First-principles data

NbSi2 on AlAs(001); r²SCAN; specific interfacial energy 1.60 J/m^2
amorphous zirconia covered by Sn3Tc; r²SCAN (remark: a learned potential made the glass; this method failed a lab check: effective work function on HfO₂); effective work function of the metal on the dielectric 4.27 eV
calcium/InGaAs2(110); r²SCAN; specific interfacial energy -3.30 J/m^2
chalcopyrite BeSiAs2 (I-42d), (110) surface; r²SCAN; surface energy σ 1.00 J/m^2
ordered Mg0.5Zn0.5Se (I-42d); r²SCAN; calculated density 4.20 g/cm3; decomposition energy ΔEd (compound minus competing phases) 14 meV/atom; cohesive energy per atom 3.21 eV/atom
PtCoO2(0001)/disilicon dinitride oxide (010) stack, coincidence cell 3; r2SCAN+rVV10 (remark: this method failed a lab check: work of separation); W_sep 3.63 J/m^2
Hg0.0625Zn0.1875Mg0.75S/Zn0.4375Cd0.5625S0.875Se0.125 interface (substrate: GaAs(001)); HSE06 + spin-orbit coupling; conduction band offset (Zn0.4375Cd0.5625S0.875Se0.125 relative to Hg0.0625Zn0.1875Mg0.75S) -0.651 eV; valence band offset (Hg0.0625Zn0.1875Mg0.75S relative to Zn0.4375Cd0.5625S0.875Se0.125) -0.637 eV; calculated Eg(Hg0.0625Zn0.1875Mg0.75S) 3.64 eV; calculated Eg(Zn0.4375Cd0.5625S0.875Se0.125) 2.35 eV
thorium(IV) nitride (0001)/AlInP2(100) [zincblende (110)] heterojunction; r2SCAN+rVV10 with HSE06 band edges; valence band offset (Th3N4 relative to AlInP2) -0.442 eV; conduction band offset (Th3N4 relative to AlInP2) -0.394 eV
SrCuAs(10-10)/barium stannate (110) stack, coincidence cell 3; r2SCAN+rVV10; W_sep 1.35 J/m^2; smallest cross-interface atomic separation 2.36 Å; interface dipole barrier -0.896 eV
In3 Se4 Tl1 (I422); r²SCAN; magnetic moment 0.00 μB per atom
niobium(110)/yttrium disilicate (110) stack, coincidence cell 2; r2SCAN+rVV10; smallest cross-interface atomic separation 2.21 Å; interface dipole barrier 1.91 eV
xenon(100)/potassium tetrachloroplatinate (001) heterojunction; r2SCAN+rVV10 with HSE06 band edges; valence band offset (Xe relative to K2PtCl4) -3.40 eV; conduction band offset (Xe relative to K2PtCl4) 0.498 eV